- pristine InP(110), O atom (in H2O; bonded to 2 H, and to In of the surface; donating an H bond to O) of reacted H2O2 (split into O (on P) and H2O (on In)), at a coverage of 0.68/nm²: PBEsol ΔSCF on r2SCAN+rVV10 geometries (remark: not checked against measurements; other products may be lower) O 1s core-level shift with respect to O bound to H and another O in gaseous H2O2 -3.46 eV
- hexagonal La2O3 (P-3m1, No. 164), Sr replacing La paired with Y replacing La, charge -1, atom: O with 1 Y at 2.22 Å, 2 La at 2.33 to 2.42 Å and 1 Sr at 2.45 Å, 2.2 Å from the defect: r2SCAN ΔSCF (remark: such values missed their lab check) O 1s BE shift referenced to the same crystallographic site in the pristine host -0.26 eV, O 1s core-level binding energy shift relative to the average over O sites in the perfect crystal -0.13 eV, initial-state contribution to the O 1s core-level shift relative to the same site in the perfect crystal -0.37 eV, screening contribution to the O 1s binding-energy shift with respect to the corresponding site in the pristine crystal 0.11 eV